Task: estimate the r²SCAN+D3(BJ) result for orthorhombic BeRbBr2Cl (Cmc2_1) (remark: doubtful: it includes the strain energy of another functional's geometry).
Answer: enthalpy of formation -1.79 eV per atom